DFT results

| compound | space group | case | theory | remark | result |
|---|---|---|---|---|---|
| Zr2N | P42/mnm | (100) surface, 10.7 Å film | DFT (PBEsol) | - | mean nearest-neighbour (NN) spacing 2.223 Å; film thickness t from the outermost nuclear positions 9.672 Å; separation of the closest pair of atoms 2.126 Å |
| GaAl2As3 | Imm2 | (010) surface, 18.3 Å film | HSE06@PBE | - | ionization potential 5.54 eV |
| K2BiPb3 | R-3m, rhombohedral | - | DFT (r2SCAN) | - | volume per atom 35.6 Å3/atom |
| Ga4PN3 | P-43m, cubic | selenium-on-phosphorus substitution, 1 in every 4 substituted | DFT (PBE) | doubtful: it includes the strain energy of another functional's geometry | substitution energy E_sub -0.01 eV |